DFT results

[r2SCAN+rVV10] free-standing rhombohedral (R3) HfO2(111) slab with 2 cation layers, bare slab, face polarity assigned from the unrelaxed cut, indices in the 5.1 × 5.1 × 5.1 Å basis (remark: not checked against measurements; the film left that phase as it relaxed, and what it became depends on the search): excess stress per face along the cell's 7.13 Å edge (positive if tensile) = 5.83 N/m, excess stress per face perpendicular to the cell's 7.13 Å edge (positive if tensile) = 5.81 N/m, magnitude of the shear excess stress per face along the cell's 7.13 Å edge = 0.01 N/m
[RPBE//rev-vdW-DF2] MoOCl4(ads) → MoOCl3(ads) + Cl(ads) on Mo(110) at a NH precoverage of 10.7 nm⁻², surface cell area 1.12 nm² (remark: the layer rearranges into a higher form than its reference, and a lower one may exist): activation barrier from the adsorbed reactant = 0.39 eV, energy of the transition state relative to the gas-phase reactant = -0.76 eV
[r2SCAN on HSE06 geometries] beta-Si3N4, Mn_Si defect, charge 0, spin 3/2, about Cs symmetry, nucleus: Mn with 4 N at 1.80 to 1.85 Å, part of the defect and with the most spin: net spin on the atom (in its Voronoi cell) = 2.658 electrons
[scalar-relativistic r2SCAN] neutral Ga atom interacting with a neutral Se atom in vacuum, different orbitals for different spins, lowest state found: expectation value of S² (0.6 Å apart) = 0.75, expectation value of S² (0.7 Å apart) = 0.76, expectation value of S² (0.8 Å apart) = 0.75, expectation value of S² (0.9 Å apart) = 0.75, expectation value of S² (1 Å apart) = 0.75, expectation value of S² (1.1 Å apart) = 0.75
[ωB97M-V/SMD//B3LYP-D4] the aqueous cleavage of the Si-Si bond of SiF3-SiH3 (a cluster model of silicon) by water, 3 further explicit waters, in pure water, associative path (remark: this method missed its lab check): gas-phase electronic part of the Gibbs energy barrier at 25 °C = 133.6 kJ/mol, continuum solvation part of the Gibbs energy barrier at 25 °C = -77.2 kJ/mol, zero-point part of the Gibbs energy barrier at 25 °C = -0.7 kJ/mol, thermal enthalpy part of the Gibbs energy barrier at 25 °C = -1.0 kJ/mol, entropic (-TΔS) part of the Gibbs energy barrier at 25 °C = 44.6 kJ/mol
[PBEsol ΔSCF on r2SCAN+rVV10 geometries] bare NiSi (010) substrate (Pnma axes, b < a, c), Mo atom (bonded to O and 4 Cl, and to Si and Ni of the surface) of intact adsorbed MoOCl4, adsorbed at a surface density of 0.89 × 10¹⁴ per cm² (remark: its lab check passed, but had no case like this; the thin slab distorts; the surface is metastable, as it has a lower form; its calibration, in a metal, may not carry over; at best metastable, as a reacted form is lower; less sure for a transition metal in a compound): core-level Mo 3d5/2 binding energy (from the Fermi level, calibrated to one measured line) = 228.80 eV
[DD-PBE0 on HSE06 geometries] α-quartz SiO2 in No. 154, C_O-Cu_i, charge +1, spin 1, about C1 symmetry, nucleus: Cu with 1 C at 1.90 Å and 3 O at 2.05 to 2.11 Å, part of the defect, 1.9 Å from the atom with the most spin (remark: not checked against measurements; the ground state is unsure): quadrupole coupling eQVzz/h of ⁶³Cu = -62.6 MHz
[ωB97M-V//r2SCAN+rVV10] hydroxylated monoclinic ZrO2(-111), with 4.5 bridging OH per nm², reaction O-H* + hexyne → O-(hexyne·H)* (hexyne = 3-hexyne), 1.33 nm² cell (remark: r2SCAN+rVV10 missed its lab check on barriers; a lower path may exist): activation barrier (from the adsorbed state) = 1.28 eV, transition-state energy (relative to the separated reactants) = 0.43 eV
[a collision-limit estimate on ωB97M(2)//PBE0-D3(BJ)] gas-phase reaction Sn(OH) → Sn + OH (remark: not checked against measurements; spin-orbit coupling is treated only roughly): log10 of an upper bound on the high-pressure rate constant in s⁻¹ (200 °C) = -23.8, log10 of an upper bound on the high-pressure rate constant in s⁻¹ (300 °C) = -17.1, log10 of an upper bound on the high-pressure rate constant in s⁻¹ (400 °C) = -12.3
[RPBE//rev-vdW-DF2] surface reaction TiCl4* + AlI2* ⟶ AlClI2* + TiCl3* on the Al-terminated Al3Ti(110) slab (remark: this method puts whole depositions too far uphill): reaction energy (each species adsorbed separately) = 0.22 eV
[HSE06-D3(BJ)//r2SCAN+rVV10] Si0.5Ge0.5(100)-(2×1), with one F on each dimer atom, etch step (*Ge)2(*GeF)SiF + HF(g) → (*Ge)2SiF2 + *GeHF (HF breaking the Si-Ge dimer bond), at a site where one Si atom starts bonded to F at 1.59, Ge at 2.38, Ge at 2.39, Ge at 2.46 Å, 1.22 nm² cell (remark: not checked against measurements; one random arrangement of the alloy): adsorption energy before reaction (negative if bound) = -0.33 eV, reaction energy (from the separated reactants to the product) = -1.46 eV
[DFT (LDA)] tetragonal (P42/nmc) Hf0.5Zr0.5O2 with Ge on 6.25% of the cation sites, clamped to the polar phase's (001) plane at +2% biaxial strain, in its own lowest orientation, one quasi-random Hf15Zr15Ge2O64 cell (remark: the same calculation in r2SCAN+rVV10 missed its lab check; the tetragonal cell is distorted, and is tetragonal only on average): mean static permittivity (at fixed strain) = 22.5, static permittivity normal to the film (at fixed strain, with its fourfold axis in the film's plane) = 25.4, lowest principal static permittivity (at fixed strain) = 18.4, middle principal static permittivity (at fixed strain) = 23.6, highest principal static permittivity (at fixed strain) = 25.5